Calculated properties

| crystal | case | functional | remark | result |
|---|---|---|---|---|
| Si on C's site near the interface of SiO2 on 4H-SiC(11-20) | 2.0 Å into the 4H-SiC from interface 1, at a site bonded to 4 Si | HSE06 | one site in one model; one charge is only metastable; includes a wider rearrangement of the stack; this method missed its lab check; includes rebonding | fixed-geometry -1 → 0 level above the valence-band edge of 4H-SiC 2.25 eV; relaxation energy after the vertical transition from charge -1 to 0 1.01 eV; mass-weighted atomic displacement on charge capture or emission, ΔQ (0/-1) 2.5 amu^½ Å |
| near-interfacial H_i defect in the Al2O3-on-4H-SiC(0001) structure | 2.4 Å into the amorphous Al2O3 from interface 2, the C face, (000-1), of 4H-SiC against Al2O3, bonded to 1 O at charge +1, bonded to 2 Al at charge -1 | HSE06 | one site in one model; one charge is only metastable; the H stays a proton, with its electrons on the stack's own atoms; its depth differs with its charge; this method missed its lab check; includes rebonding | fixed-geometry 0 → +1 level above the valence-band edge of 4H-SiC 0.98 eV; relaxation energy after the vertical transition from charge 0 to +1 2.92 eV; mass-weighted atomic displacement on charge capture or emission, ΔQ (+1/0) 14.3 amu^½ Å |